Compound & Symmetry & Functional & Cell volume per atom [Å^3/atom] \\
\hline
Ag$_{4}$TeSe$_{2}$ & No. 1 & DFT (r2SCAN) & 23.4 \\
SrNi4Ge2 & I4/mcm & DFT (r2SCAN) & 14.7 \\
V$_{4}$Ru$_{5}$Pd & No. 123 & DFT (r2SCAN) & 13.7 \\
Sc$_{6}$FeRh$_{5}$ & No. 71 & DFT (r2SCAN) & 16.3 \\
Fe$_{2}$SiP & No. 26 & DFT (r2SCAN) & 11.7 \\
CaAg$_{2}$TeSe$_{4}$ & No. 74 & DFT (r2SCAN) & 23.9 \\
CaNiIn & No. 62 & DFT (r2SCAN) & 20.9 \\
CuAgZnAl & No. 99 & DFT (r2SCAN) & 14.2 \\
Ta$_{2}$WRh$_{9}$ & No. 123 & DFT (r2SCAN) & 14.3 \\
VPd$_{8}$ & No. 139 & DFT (r2SCAN) & 14.7 \\
Ra$_{2}$OsO$_{4}$ & No. 139 & DFT (r2SCAN) & 16.4 \\
Cs$_{3}$CaNp$_{2}$O$_{9}$ & No. 156 & r2SCAN+U & 17.1 \\
CsInNpCl$_{6}$ & No. 149 & r2SCAN+rVV10 & 37.5 \\
La4Te3S & R-3m & r2SCAN+rVV10 & 31.5 \\
MnCo$_{2}$ & No. 164 & DFT (r2SCAN) & 11.8 \\
Cu$_{2}$Ag$_{3}$Au$_{4}$ & No. 12 & DFT (r2SCAN) & 16.2 \\
LaNi5Al7 & Imm2 & DFT (r2SCAN) & 14.3 \\
LaScNi2Ga2 & P-3m1 & DFT (r2SCAN) & 18.4 \\
Rb$_{3}$Tl$_{2}$PuO$_{6}$ & No. 12 & r2SCAN+U & 20.1 \\
Eu$_{2}$TcH$_{6}$ & No. 225 & DFT (r2SCAN) & 11.3 \\
quaternary Heusler TiFeCoSn & - & DFT (r2SCAN) & 14.0 \\
Rh$_{7}$Sb & No. 225 & DFT (r2SCAN) & 14.4 \\
LaRh$_{3}$Si$_{2}$ & No. 191 & DFT (r2SCAN) & 16.6 \\
Ta$_{4}$GaGe & No. 124 & DFT (r2SCAN) & 16.7 \\